Relaxed structures from a DFT study of AlCl3 adsorbed on Al/Ni-terminated NiAl(110) precovered with 3.0 Me-amd per nm²

They can include metastable forms and reference structures, such as a clean host or a free molecule. Learned potentials proposed many of the starting structures, and made any amorphous part.

A slab (Al57C20Cl3H45N10Ni56), relaxed in rev-vdW-DF2 with the first 56 atoms held:
191
Lattice="14.112 0 0 -4.704 11.6418 0 0 0 25" pbc="T T F"
Ni 0 0 6
Ni 7.056 0 6
Al 4.704 0.832 6
Al 11.76 0.832 6
Ni 2.352 1.663 6
Ni 9.408 1.663 6
Al 0 2.495 6
Al 7.056 2.495 6
Ni 4.704 3.326 6
Ni 11.76 3.326 6
Al 2.352 4.158 6
Al 9.408 4.158 6
Ni 0 4.989 6
Ni 7.056 4.989 6
Al -2.352 5.821 6
Al 4.704 5.821 6
Ni 2.352 6.652 6
Ni 9.408 6.652 6
Al 0 7.484 6
Al 7.056 7.484 6
Ni -2.352 8.316 6
Ni 4.704 8.316 6
Al 2.352 9.147 6
Al 9.408 9.147 6
Ni 0 9.979 6
Ni 7.056 9.979 6
Al -2.352 10.81 6
Al 4.704 10.81 6
Ni 3.528 0 8.037
Ni 10.584 0 8.037
Al 1.176 0.832 8.037
Al 8.232 0.832 8.037
Ni 5.88 1.663 8.037
Ni 12.936 1.663 8.037
Al 3.528 2.495 8.037
Al 10.584 2.495 8.037
Ni 1.176 3.326 8.037
Ni 8.232 3.326 8.037
Al -1.176 4.158 8.037
Al 5.88 4.158 8.037
Ni 3.528 4.989 8.037
Ni 10.584 4.989 8.037
Al 1.176 5.821 8.037
Al 8.232 5.821 8.037
Ni -1.176 6.652 8.037
Ni 5.88 6.652 8.037
Al 3.528 7.484 8.037
Al 10.584 7.484 8.037
Ni 1.176 8.316 8.037
Ni 8.232 8.316 8.037
Al -1.176 9.147 8.037
Al 5.88 9.147 8.037
Ni -3.528 9.979 8.037
Ni 3.528 9.979 8.037
Al 1.176 10.81 8.037
Al 8.232 10.81 8.037
Ni 0.02 0.008 10.002
Al 11.752 0.829 9.966
Ni 9.36 1.64 10.038
Al 2.351 4.137 10.046
Al 9.425 4.175 10.022
Al 4.755 5.838 10.013
Ni 2.39 6.653 9.992
Al 7.057 7.461 10.044
Al 9.41 9.141 10.007
Ni 0.013 9.952 9.973
Al -2.338 10.796 9.981
Al 4.723 0.829 10.054
Ni 2.337 1.651 10.114
Al 6.998 2.448 10.076
Al 0.012 2.492 10.083
Ni 4.707 3.32 10.143
Ni 11.788 3.364 10.062
Ni -0.027 4.947 10.136
Ni 7.063 4.981 10.121
Ni 9.429 6.65 10.139
Al -0.018 7.44 10.071
Ni -2.349 8.285 10.061
Al 2.405 9.153 10.068
Ni 7.024 9.951 10.056
Al 4.68 10.772 10.127
Al -2.323 5.832 10.172
Ni 4.747 8.319 10.162
Ni 2.384 11.636 10.156
Ni 8.22 3.309 11.847
Ni 10.679 0.033 11.892
Ni 12.872 1.589 11.89
Ni 3.626 5.035 11.866
Ni 1.199 8.309 11.903
Ni 8.243 8.327 11.893
Ni -3.491 9.979 11.862
Ni -1.241 11.616 11.883
Al 10.595 2.462 12.005
Ni 1.166 3.346 12.022
Ni 10.518 4.951 12.017
Al 1.262 5.841 12.027
Al 8.279 10.786 12.046
Ni 5.811 1.557 12.144
Ni 5.892 6.663 12.078
Al -1.147 9.171 12.066
Al 1.109 10.751 12.069
Al 3.464 2.477 12.193
Ni -1.034 6.588 12.229
Al 3.53 7.453 12.169
Al 10.628 7.555 12.245
Ni 3.509 9.905 12.212
Al 1.103 0.761 12.265
Al 8.299 0.813 12.298
Al 5.906 4.119 12.268
Al 8.218 5.879 12.288
Al -1.219 4.076 12.37
Al 5.934 9.155 12.374
H 3.207 4.837 13.832
N 2.203 2.991 13.863
H 8.507 3.498 13.881
N 9.455 5.378 13.874
N 5.9 1.062 14.094
H 3.895 0.474 14.175
N 1.166 0.971 14.222
N 8.203 1.11 14.219
N -0.682 6.363 14.218
N 10.481 7.414 14.191
N 3.611 9.745 14.233
N -1.239 4.123 14.318
N 5.907 9.553 14.273
H 1.523 9.66 14.305
H 10.252 0.789 14.435
H 12.31 2.119 14.39
Al 5.691 6.412 14.408
H -0.175 8.394 14.363
H -2.821 9.306 14.437
H 7.981 9.403 14.438
C 2.599 4.232 14.527
H 9.722 10.749 14.477
C 9.107 4.134 14.555
C 1.7 2.059 14.726
Cl 5.834 4.116 14.738
C 10.048 6.287 14.707
C 4.667 0.881 14.85
C 7.013 1.186 14.82
H 10.022 3.586 14.807
H 1.724 4.847 14.795
C -0.841 5.25 14.931
H 1.099 7.292 14.9
C 0.008 7.456 14.9
C 4.736 9.671 14.931
C 2.369 9.697 15.001
C 7.142 9.882 14.971
H 7.311 10.976 14.962
C 9.384 1.043 15.064
C 12.594 2.921 15.093
C -3.164 8.474 15.067
C -4.025 11.57 15.105
H 4.308 1.84 15.257
H 3.225 4.072 15.413
H 8.496 4.306 15.455
H 9.601 1.987 15.584
Cl 3.831 6.74 15.583
H 2.319 8.803 15.639
H 2.242 10.584 15.636
H 4.787 0.162 15.683
H 13.953 0.278 15.732
H -0.646 2.56 15.657
H -2.318 8.159 15.693
H 10.136 8.832 15.723
H 9.276 0.279 15.838
H 11.766 3.058 15.812
H -3.23 11.175 15.76
H -0.315 7.594 15.945
Cl 7.132 6.892 16.007
H 7.169 9.515 16.003
C 1.782 2.279 16.218
C 10.237 5.954 16.161
C 6.963 1.437 16.313
H 10.811 5.021 16.255
C -0.523 5.244 16.415
C 4.774 9.672 16.448
H 1.388 3.263 16.498
H 5.99 1.82 16.63
H 7.719 2.187 16.582
H 2.83 2.259 16.557
H 0.54 5.48 16.583
H 9.271 5.801 16.657
H 10.771 6.746 16.693
H 1.235 1.512 16.773
H 5.205 8.725 16.8
H 5.415 10.48 16.827
H 7.187 0.53 16.899
H -0.739 4.277 16.878
H 3.783 9.783 16.896
H -1.102 6.007 16.953

A slab (Al57C20Cl3H45N10Ni56), relaxed in rev-vdW-DF2 with the first 56 atoms held:
191
Lattice="14.112 0 0 -4.704 11.6418 0 0 0 25" pbc="T T F"
Ni 0 0 6
Ni 7.056 0 6
Al 4.704 0.832 6
Al 11.76 0.832 6
Ni 2.352 1.663 6
Ni 9.408 1.663 6
Al 0 2.495 6
Al 7.056 2.495 6
Ni 4.704 3.326 6
Ni 11.76 3.326 6
Al 2.352 4.158 6
Al 9.408 4.158 6
Ni 0 4.989 6
Ni 7.056 4.989 6
Al -2.352 5.821 6
Al 4.704 5.821 6
Ni 2.352 6.652 6
Ni 9.408 6.652 6
Al 0 7.484 6
Al 7.056 7.484 6
Ni -2.352 8.316 6
Ni 4.704 8.316 6
Al 2.352 9.147 6
Al 9.408 9.147 6
Ni 0 9.979 6
Ni 7.056 9.979 6
Al -2.352 10.81 6
Al 4.704 10.81 6
Ni 3.528 0 8.037
Ni 10.584 0 8.037
Al 1.176 0.832 8.037
Al 8.232 0.832 8.037
Ni 5.88 1.663 8.037
Ni 12.936 1.663 8.037
Al 3.528 2.495 8.037
Al 10.584 2.495 8.037
Ni 1.176 3.326 8.037
Ni 8.232 3.326 8.037
Al -1.176 4.158 8.037
Al 5.88 4.158 8.037
Ni 3.528 4.989 8.037
Ni 10.584 4.989 8.037
Al 1.176 5.821 8.037
Al 8.232 5.821 8.037
Ni -1.176 6.652 8.037
Ni 5.88 6.652 8.037
Al 3.528 7.484 8.037
Al 10.584 7.484 8.037
Ni 1.176 8.316 8.037
Ni 8.232 8.316 8.037
Al -1.176 9.147 8.037
Al 5.88 9.147 8.037
Ni -3.528 9.979 8.037
Ni 3.528 9.979 8.037
Al 1.176 10.81 8.037
Al 8.232 10.81 8.037
Al 4.698 0.83 10.027
Al 11.767 0.805 9.985
Al -0.011 2.491 10.036
Al 7.067 2.486 9.974
Al 2.356 4.168 10.041
Al 4.727 5.846 10.045
Ni 9.436 6.632 10.045
Ni 2.356 6.652 10.037
Al 0.015 7.48 10.026
Al 7.067 7.463 10.05
Ni -2.322 8.316 10.005
Al 9.409 9.132 9.994
Al -2.334 10.803 10.039
Ni -4.665 11.64 10
Ni 2.312 11.602 10.05
Ni 2.353 1.666 10.113
Ni 9.437 1.657 10.05
Ni 4.693 3.341 10.08
Al 9.435 4.152 10.084
Ni -0.007 4.996 10.134
Ni 7.033 4.983 10.064
Al 11.747 5.784 10.086
Al 2.407 9.148 10.107
Ni 7.025 9.932 10.084
Ni 0.011 9.963 10.127
Al 4.667 10.762 10.102
Ni 11.753 3.312 10.166
Ni 4.755 8.313 10.177
Ni 3.525 0.015 11.891
Ni 10.651 0.013 11.876
Ni 12.897 1.594 11.896
Ni 5.909 1.733 11.859
Ni 1.172 3.312 11.871
Ni 8.15 3.276 11.88
Ni 3.547 5.012 11.917
Ni -1.147 6.695 11.907
Ni 1.155 8.289 11.927
Ni 8.306 8.301 11.923
Ni -3.529 9.943 11.879
Al 8.22 0.776 12.022
Al 8.292 10.807 12.035
Ni 10.597 4.956 12.141
Al 8.247 5.823 12.074
Ni 5.925 6.67 12.087
Al 10.631 7.512 12.073
Al 5.884 4.186 12.234
Al 3.526 7.432 12.16
Al 1.167 0.796 12.321
Al 10.537 2.428 12.3
Al 3.485 2.514 12.309
Al -1.139 4.114 12.326
Ni 3.513 9.91 12.272
Al 1.136 10.812 12.273
Al 1.164 5.813 12.385
Al -1.182 9.134 12.409
Al 5.971 9.146 12.382
H 5.904 1.621 13.881
N 9.95 2.604 14.147
N 10.496 4.829 14.097
N 0.378 11.335 14.069
H 12.76 1.891 14.193
N 2.947 2.615 14.217
N -0.658 3.865 14.229
H 3.763 4.541 14.244
N 6.036 9.749 14.238
H 9.688 0.549 14.284
N 1.547 0.766 14.265
N 0.78 5.678 14.332
N 3.736 9.733 14.262
H 8.116 9.753 14.312
H -2.135 6.238 14.388
Al 6.305 6.401 14.419
N -1.053 9.54 14.366
H -4.016 10.513 14.352
H 1.738 9.221 14.501
H 2.209 7.157 14.558
C 5.656 0.891 14.678
Cl 6.685 4.121 14.722
H 10.324 6.831 14.708
C 10.068 3.782 14.783
C 11.002 5.971 14.822
H -2.768 8.445 14.766
C 9.605 1.434 14.933
C 2.234 1.714 14.904
C 13.018 2.665 14.94
C 0.007 4.786 14.942
C 4.885 9.863 14.916
C 7.27 10.127 14.909
C -0.323 10.52 14.882
C 3.415 3.781 14.963
H 7.357 11.226 14.992
C -3.78 11.342 15.039
C 1.409 6.698 15.147
C 2.574 9.557 15.119
H 6.602 0.695 15.215
H 8.573 1.471 15.327
C -1.825 8.697 15.264
H 4.956 1.402 15.352
H 0.705 7.496 15.436
H -0.012 0.029 15.522
H 2.61 4.25 15.543
H -1.298 7.76 15.502
H -0.292 2.258 15.572
H 12.128 2.83 15.565
H 4.256 3.555 15.637
Cl 8.003 7.096 15.64
H 2.295 10.498 15.616
H 10.295 1.291 15.785
H -3.116 10.94 15.814
H 11.134 5.788 15.9
Cl 4.687 6.683 15.88
H 2.761 8.805 15.903
H 7.376 9.664 15.899
H 1.882 6.291 16.054
H -2.082 9.19 16.21
C 9.722 3.888 16.251
C 2.208 1.823 16.412
C -0.153 4.856 16.445
C 4.9 10.13 16.404
C -0.232 10.669 16.388
H 8.92 3.184 16.5
H 9.363 4.893 16.495
H 1.706 2.754 16.712
H -0.467 5.873 16.729
H 4.014 10.692 16.721
H 5.786 10.7 16.699
H 0.545 11.377 16.686
H 3.228 1.884 16.821
H -0.904 4.152 16.813
H 0.006 9.694 16.838
H -1.18 11.008 16.831
H 1.68 0.994 16.891
H 10.585 3.648 16.898
H 4.915 9.173 16.95
H 0.794 4.67 16.977

A slab (Al57C20Cl3H45N10Ni56), relaxed in rev-vdW-DF2 with the first 56 atoms held:
191
Lattice="14.112 0 0 -4.704 11.6418 0 0 0 25" pbc="T T F"
Ni 0 0 6
Ni 7.056 0 6
Al 4.704 0.832 6
Al 11.76 0.832 6
Ni 2.352 1.663 6
Ni 9.408 1.663 6
Al 0 2.495 6
Al 7.056 2.495 6
Ni 4.704 3.326 6
Ni 11.76 3.326 6
Al 2.352 4.158 6
Al 9.408 4.158 6
Ni 0 4.989 6
Ni 7.056 4.989 6
Al -2.352 5.821 6
Al 4.704 5.821 6
Ni 2.352 6.652 6
Ni 9.408 6.652 6
Al 0 7.484 6
Al 7.056 7.484 6
Ni -2.352 8.316 6
Ni 4.704 8.316 6
Al 2.352 9.147 6
Al 9.408 9.147 6
Ni 0 9.979 6
Ni 7.056 9.979 6
Al -2.352 10.81 6
Al 4.704 10.81 6
Ni 3.528 0 8.037
Ni 10.584 0 8.037
Al 1.176 0.832 8.037
Al 8.232 0.832 8.037
Ni 5.88 1.663 8.037
Ni 12.936 1.663 8.037
Al 3.528 2.495 8.037
Al 10.584 2.495 8.037
Ni 1.176 3.326 8.037
Ni 8.232 3.326 8.037
Al -1.176 4.158 8.037
Al 5.88 4.158 8.037
Ni 3.528 4.989 8.037
Ni 10.584 4.989 8.037
Al 1.176 5.821 8.037
Al 8.232 5.821 8.037
Ni -1.176 6.652 8.037
Ni 5.88 6.652 8.037
Al 3.528 7.484 8.037
Al 10.584 7.484 8.037
Ni 1.176 8.316 8.037
Ni 8.232 8.316 8.037
Al -1.176 9.147 8.037
Al 5.88 9.147 8.037
Ni -3.528 9.979 8.037
Ni 3.528 9.979 8.037
Al 1.176 10.81 8.037
Al 8.232 10.81 8.037
Ni 0.04 -0.001 10
Al 4.697 0.835 10.021
Al 11.768 0.81 9.984
Ni 9.437 1.662 10.048
Al -0.015 2.492 10.035
Al 7.062 2.488 9.971
Al 2.35 4.169 10.043
Al 4.724 5.848 10.046
Ni 2.355 6.652 10.034
Al 0.015 7.482 10.028
Ni -2.322 8.316 10.005
Al 9.411 9.133 9.995
Al -2.333 10.806 10.041
Ni 2.309 11.602 10.045
Ni 2.35 1.671 10.112
Ni 4.688 3.345 10.079
Al 9.43 4.157 10.085
Ni -0.012 4.997 10.132
Ni 7.027 4.984 10.068
Al 11.741 5.786 10.089
Ni 9.434 6.635 10.053
Al 7.065 7.465 10.051
Al 2.406 9.149 10.104
Ni 7.025 9.935 10.082
Ni 0.013 9.967 10.129
Al 4.668 10.764 10.099
Ni 11.75 3.319 10.168
Ni 4.754 8.316 10.178
Ni 3.529 0.035 11.887
Ni 10.651 0.02 11.872
Ni 12.896 1.601 11.898
Ni 5.899 1.737 11.857
Ni 1.16 3.312 11.874
Ni 8.136 3.275 11.875
Ni 3.538 5.014 11.918
Ni -1.15 6.692 11.905
Ni 1.164 8.289 11.926
Ni 8.306 8.305 11.924
Ni -3.526 9.945 11.882
Al 8.219 0.779 12.007
Al 8.29 10.811 12.035
Al 8.234 5.829 12.079
Ni 5.915 6.676 12.087
Al 10.638 7.517 12.084
Al 5.871 4.188 12.248
Ni 10.574 4.966 12.154
Al 3.524 7.434 12.162
Al 1.163 0.796 12.323
Al 10.533 2.441 12.29
Al 3.475 2.524 12.325
Al -1.153 4.125 12.33
Ni 3.507 9.915 12.267
Al 1.14 10.825 12.271
Al 1.157 5.813 12.393
Al -1.169 9.146 12.376
Al 5.968 9.152 12.381
H 6.181 1.515 13.908
N 9.899 2.598 14.126
N 10.339 4.851 14.107
N 0.388 11.367 14.067
H 9.739 0.532 14.237
H 12.682 1.917 14.197
N 2.91 2.615 14.233
N -0.696 3.877 14.237
N 6.024 9.754 14.239
N 1.545 0.739 14.268
H 3.64 4.576 14.273
N 0.773 5.667 14.341
N -0.95 9.507 14.328
N 3.725 9.734 14.255
H 8.104 9.753 14.321
H -4.025 10.489 14.325
Al 6.277 6.42 14.419
H 10.425 6.913 14.525
H 1.727 9.21 14.489
H 2.233 7.119 14.569
C 5.67 0.916 14.686
Cl 6.622 4.129 14.716
H -2.165 5.995 14.672
H -1.401 7.542 14.714
C 9.957 3.772 14.777
C 9.582 1.405 14.89
C 2.213 1.694 14.914
C 12.96 2.682 14.947
C 10.867 5.962 14.863
C 4.871 9.868 14.913
C 7.257 10.133 14.913
C -0.328 10.549 14.861
C 3.349 3.787 14.986
C -0.014 4.787 14.95
H 7.349 11.232 14.991
C -3.759 11.293 15.03
H 4.914 1.57 15.137
C 2.559 9.556 15.108
H 8.534 1.381 15.24
C 1.441 6.656 15.167
C -1.536 8.509 15.206
H 6.439 0.676 15.445
H -2.619 8.668 15.351
H 0.76 7.452 15.501
H -0.354 2.252 15.569
H 12.078 2.863 15.58
H 4.223 3.587 15.626
H 2.545 4.201 15.607
Cl 7.99 7.101 15.619
H 2.272 10.5 15.596
H -4.674 11.609 15.561
H 10.243 1.29 15.768
H -3.066 10.857 15.763
H 10.701 5.892 15.947
Cl 4.683 6.7 15.906
H 2.749 8.811 15.897
H 7.358 9.675 15.906
H 1.932 6.214 16.047
C 9.597 3.836 16.244
H -1.054 8.457 16.192
C 2.174 1.791 16.423
C 4.88 10.143 16.399
C -0.355 10.761 16.358
H 8.854 3.068 16.485
H 9.157 4.808 16.492
C -0.179 4.863 16.453
H 4.595 0.147 16.634
H 1.509 2.614 16.73
H -0.46 5.89 16.733
H 3.99 10.702 16.711
H 5.762 10.72 16.693
H 3.165 2.027 16.834
H -0.957 4.185 16.816
H 0.391 10.105 16.84
H -1.331 10.511 16.79
H 1.801 0.878 16.893
H 10.474 3.665 16.892
H 0.757 4.643 16.99
H 4.901 9.189 16.951

A slab (Al57C20Cl3H45N10Ni56), relaxed in rev-vdW-DF2 with the first 56 atoms held:
191
Lattice="14.112 0 0 -4.704 11.6418 0 0 0 25" pbc="T T F"
Ni 0 0 6
Ni 7.056 0 6
Al 4.704 0.832 6
Al 11.76 0.832 6
Ni 2.352 1.663 6
Ni 9.408 1.663 6
Al 0 2.495 6
Al 7.056 2.495 6
Ni 4.704 3.326 6
Ni 11.76 3.326 6
Al 2.352 4.158 6
Al 9.408 4.158 6
Ni 0 4.989 6
Ni 7.056 4.989 6
Al -2.352 5.821 6
Al 4.704 5.821 6
Ni 2.352 6.652 6
Ni 9.408 6.652 6
Al 0 7.484 6
Al 7.056 7.484 6
Ni -2.352 8.316 6
Ni 4.704 8.316 6
Al 2.352 9.147 6
Al 9.408 9.147 6
Ni 0 9.979 6
Ni 7.056 9.979 6
Al -2.352 10.81 6
Al 4.704 10.81 6
Ni 3.528 0 8.037
Ni 10.584 0 8.037
Al 1.176 0.832 8.037
Al 8.232 0.832 8.037
Ni 5.88 1.663 8.037
Ni 12.936 1.663 8.037
Al 3.528 2.495 8.037
Al 10.584 2.495 8.037
Ni 1.176 3.326 8.037
Ni 8.232 3.326 8.037
Al -1.176 4.158 8.037
Al 5.88 4.158 8.037
Ni 3.528 4.989 8.037
Ni 10.584 4.989 8.037
Al 1.176 5.821 8.037
Al 8.232 5.821 8.037
Ni -1.176 6.652 8.037
Ni 5.88 6.652 8.037
Al 3.528 7.484 8.037
Al 10.584 7.484 8.037
Ni 1.176 8.316 8.037
Ni 8.232 8.316 8.037
Al -1.176 9.147 8.037
Al 5.88 9.147 8.037
Ni -3.528 9.979 8.037
Ni 3.528 9.979 8.037
Al 1.176 10.81 8.037
Al 8.232 10.81 8.037
Ni 14.08 0 10.048
Ni 2.378 1.694 10.022
Al 2.373 4.174 10.037
Al 9.386 4.16 10.002
Ni 0.038 5.005 10.039
Al -2.347 5.819 10.016
Ni 9.427 6.655 10.028
Al 7.053 7.473 10.024
Al 2.312 9.113 10.046
Al 9.404 9.133 10.043
Al -2.353 10.823 9.976
Al 4.734 10.818 10.043
Ni 2.349 11.64 10.001
Al 4.729 0.874 10.073
Ni 9.448 1.682 10.054
Al -0.05 2.469 10.064
Al 7.01 2.485 10.079
Ni 11.712 3.268 10.079
Ni 7.018 4.994 10.066
Al 4.713 5.844 10.056
Ni 2.338 6.657 10.11
Al 0.033 7.5 10.109
Ni -2.329 8.32 10.135
Ni 4.719 8.325 10.07
Ni -0.029 9.955 10.059
Al 11.767 0.823 10.165
Ni 4.697 3.338 10.185
Ni 7.057 9.963 10.158
Ni 1.18 3.346 11.871
Ni 8.248 3.355 11.895
Ni 3.527 5.034 11.95
Ni 10.564 4.957 11.877
Ni -1.199 6.629 11.902
Ni 8.231 8.256 11.924
Ni -3.486 10.013 11.855
Ni 3.462 9.992 11.865
Ni -1.207 11.596 11.862
Al 1.217 0.848 12.033
Al 8.226 0.86 11.998
Al -1.191 4.168 12.009
Ni 5.912 6.717 12.05
Al 1.149 10.826 12.013
Al 8.255 5.81 12.121
Ni 5.841 11.588 12.061
Ni 5.847 1.659 12.196
Ni 12.923 1.717 12.233
Al 3.569 7.501 12.172
Ni 1.212 8.309 12.191
Al 8.299 10.799 12.199
Al 3.476 2.513 12.347
Al 5.915 4.206 12.278
Al 10.597 7.472 12.316
Al 5.85 9.147 12.281
Al 10.528 2.497 12.392
Al 1.155 5.768 12.384
Al -1.197 9.163 12.395
N 5.9 10.471 13.941
H 3.825 10.515 14.008
N 8.185 10.413 14.104
N 5.716 1.453 14.182
N 12.851 1.831 14.239
H 10.825 5.241 14.228
N 0.605 5.997 14.245
N -2.907 7.291 14.21
N 1.235 8.209 14.174
H -3.872 10.207 14.155
H 7.753 1.043 14.332
N 3.628 2.441 14.267
N 10.654 2.558 14.323
H -0.198 4.076 14.338
N -1.664 9.231 14.324
H 1.899 10.175 14.262
H 0.766 1.264 14.369
H 8.721 3.332 14.441
H 1.96 3.645 14.397
Al 5.954 6.573 14.376
H -0.684 11.074 14.411
C 7.021 10.442 14.716
C 4.664 10.597 14.712
Cl 6.203 4.382 14.848
C 9.377 9.967 14.796
C 4.666 1.867 14.885
C 11.796 2.232 14.945
C 10.696 6.108 14.9
C 0.874 7.15 14.881
C -2.364 8.273 14.939
H 9.33 8.88 14.932
C 6.875 1.093 14.985
C -0.073 1.527 15.029
C -0.032 4.935 15.005
C 1.675 9.355 14.951
C -1.375 10.479 15.026
C 9.535 3.039 15.121
C 2.74 3.269 15.068
H 9.625 6.198 15.139
H -2.28 11.098 15.169
H 4.606 11.576 15.212
H -1.014 5.243 15.395
H 6.78 0.122 15.498
H 3.274 4.141 15.487
Cl 4.122 7.018 15.52
H 2.586 9.132 15.526
H 4.564 9.792 15.455
H 0.254 2.383 15.635
H -0.235 0.68 15.711
H 7.085 1.862 15.745
H 9.786 3.92 15.733
H 0.906 9.707 15.652
H 9.147 2.263 15.801
H 0.586 4.581 15.848
H 11.244 5.898 15.833
Cl 7.478 7.318 15.784
H 9.528 10.44 15.777
H 2.258 2.719 15.892
H -0.91 10.322 16.011
C 6.89 10.473 16.214
C 4.63 1.724 16.389
C 0.808 7.236 16.388
C -2.602 8.294 16.434
C 11.863 2.398 16.45
H 6.356 11.388 16.513
H 6.313 9.614 16.582
H 5.249 0.89 16.737
H 3.603 1.554 16.736
H 12.072 3.453 16.698
H 10.496 7.943 16.668
H 0.293 8.147 16.717
H 7.863 10.454 16.712
H 0.304 6.376 16.837
H 1.831 7.278 16.794
H 12.641 1.788 16.916
H 10.905 2.147 16.921
H 4.995 2.645 16.873
H -2.48 9.298 16.854
H -1.896 7.629 16.954

A slab (Al57C20Cl3H45N10Ni56), relaxed in rev-vdW-DF2 with the first 56 atoms held:
191
Lattice="14.112 0 0 -4.704 11.6418 0 0 0 25" pbc="T T F"
Ni 0 0 6
Ni 7.056 0 6
Al 4.704 0.832 6
Al 11.76 0.832 6
Ni 2.352 1.663 6
Ni 9.408 1.663 6
Al 0 2.495 6
Al 7.056 2.495 6
Ni 4.704 3.326 6
Ni 11.76 3.326 6
Al 2.352 4.158 6
Al 9.408 4.158 6
Ni 0 4.989 6
Ni 7.056 4.989 6
Al -2.352 5.821 6
Al 4.704 5.821 6
Ni 2.352 6.652 6
Ni 9.408 6.652 6
Al 0 7.484 6
Al 7.056 7.484 6
Ni -2.352 8.316 6
Ni 4.704 8.316 6
Al 2.352 9.147 6
Al 9.408 9.147 6
Ni 0 9.979 6
Ni 7.056 9.979 6
Al -2.352 10.81 6
Al 4.704 10.81 6
Ni 3.528 0 8.037
Ni 10.584 0 8.037
Al 1.176 0.832 8.037
Al 8.232 0.832 8.037
Ni 5.88 1.663 8.037
Ni 12.936 1.663 8.037
Al 3.528 2.495 8.037
Al 10.584 2.495 8.037
Ni 1.176 3.326 8.037
Ni 8.232 3.326 8.037
Al -1.176 4.158 8.037
Al 5.88 4.158 8.037
Ni 3.528 4.989 8.037
Ni 10.584 4.989 8.037
Al 1.176 5.821 8.037
Al 8.232 5.821 8.037
Ni -1.176 6.652 8.037
Ni 5.88 6.652 8.037
Al 3.528 7.484 8.037
Al 10.584 7.484 8.037
Ni 1.176 8.316 8.037
Ni 8.232 8.316 8.037
Al -1.176 9.147 8.037
Al 5.88 9.147 8.037
Ni -3.528 9.979 8.037
Ni 3.528 9.979 8.037
Al 1.176 10.81 8.037
Al 8.232 10.81 8.037
Ni 0.025 0.025 10.009
Al 4.711 0.821 10.037
Al 11.755 0.824 10.039
Al 0.013 2.511 10.03
Al 7.048 2.469 10.003
Ni 4.694 3.283 10.018
Al 2.353 4.158 10.024
Ni 0.018 5.03 10.007
Al 4.692 5.786 10.014
Al 0.015 7.496 10.008
Ni -2.328 8.349 10.011
Ni 4.691 8.272 10.039
Al 2.362 9.135 10.047
Ni 7.064 9.947 10.037
Al -2.338 10.826 10.025
Al 4.703 10.789 10.016
Ni 2.347 11.605 10.031
Ni 9.419 1.654 10.085
Ni 11.737 3.331 10.103
Al 9.431 4.159 10.142
Ni 7.078 4.983 10.079
Al 11.746 5.817 10.079
Ni 2.36 6.635 10.148
Al 7.09 7.482 10.116
Al 9.384 9.123 10.08
Ni 0.011 9.976 10.119
Ni 2.356 1.679 10.15
Ni 9.388 6.616 10.182
Ni 3.547 0.009 11.908
Ni 5.89 1.611 11.93
Ni 12.95 1.7 11.897
Ni 8.124 3.229 11.924
Ni 1.213 3.38 11.918
Ni 3.51 4.929 11.923
Ni 5.774 6.594 11.895
Ni -1.089 6.739 11.91
Ni 1.167 8.301 11.905
Ni 3.54 9.943 11.937
Ni -3.498 10.068 11.899
Ni 5.863 11.572 11.926
Al 10.658 7.57 12.044
Al 8.248 10.869 12.042
Al 8.209 0.767 12.13
Al 5.82 4.109 12.103
Al -1.092 4.199 12.075
Al 5.859 9.117 12.093
Ni 10.668 5.011 12.166
Ni 8.265 8.306 12.216
Al 10.568 2.461 12.288
Al 8.194 5.765 12.318
Al 1.177 0.881 12.422
Al 3.545 2.469 12.44
Al 3.492 7.458 12.439
Al -1.17 9.19 12.411
Al 1.191 10.778 12.444
Al 1.182 5.834 12.495
N 10.961 4.851 14.135
N 10.654 2.566 14.218
N 7.954 5.898 14.24
N 8.166 8.204 14.204
H 10.501 0.485 14.285
H 13.286 1.071 14.341
H 7.975 3.809 14.347
H -1.997 6.595 14.322
H -3.199 9.401 14.316
N 1.243 1.332 14.364
N 3.455 2.039 14.374
H 5.537 2.217 14.449
N 3.434 7.133 14.393
H 5.445 7.699 14.367
N -1.129 9.606 14.363
H 8.774 10.194 14.39
N 1.085 10.307 14.419
N 1.421 5.955 14.461
H 3.152 10.603 14.518
H -0.294 4.773 14.611
H 10.397 6.793 14.736
C 10.864 3.732 14.85
C 11.256 6.104 14.816
C 7.963 7.077 14.883
C 10.5 1.339 14.986
C 2.337 1.714 15.033
C 7.757 4.67 15.003
C 8.233 9.44 14.979
C -0.028 1.251 15.081
C 4.683 2.204 15.146
C 2.467 6.511 15.081
C 4.67 7.446 15.108
C -2.404 9.504 15.072
C -0.04 9.916 15.056
H 7.23 9.852 15.201
C 2.304 10.336 15.171
H 6.712 4.555 15.349
C 0.436 5.257 15.278
H 9.539 1.319 15.529
H -0.28 2.196 15.594
H 11.315 1.17 15.709
H 4.698 3.151 15.718
H 5.044 6.579 15.678
H -2.453 8.626 15.74
H 2.539 9.389 15.682
H -2.624 10.414 15.655
H -0.052 0.427 15.817
H 4.572 8.308 15.793
H 4.85 1.373 15.852
H 0.893 4.462 15.895
H 8.422 4.601 15.877
H -0.126 5.939 15.943
H 11.507 5.989 15.881
H 8.782 9.323 15.93
H 2.274 11.164 15.979
C 11.01 3.743 16.359
C 7.758 7.117 16.384
C 2.344 1.775 16.544
H 12.072 3.816 16.648
C 2.579 6.404 16.586
C -0.034 9.848 16.56
H 7.25 6.218 16.747
H 7.162 7.988 16.683
H 10.602 2.833 16.807
H 10.486 4.593 16.813
H 2.822 2.7 16.898
H 3.029 5.436 16.871
H 8.727 7.186 16.907
H 0.772 9.186 16.91
H 2.935 0.939 16.955
H 1.34 1.713 16.972
H 3.208 7.194 17.01
H -0.975 9.473 16.969
H 0.159 10.836 17.006
H 1.593 6.454 17.065
Cl 5.097 10.654 17.378
Cl 7.622 1.96 17.536
Al 3.223 11.531 17.766
Cl 2.071 10.549 19.225
